DFT results

At the PBEsol level, tetragonal Ba₂WTeO₈ (I4̄, tetragonal) shows a mean electron mass of 0.93 m_e.
At the PBE level, rhombohedral Pb₄HgSeTe₄ (R3m, rhombohedral) shows a mean electron mass of 0.25 m_e.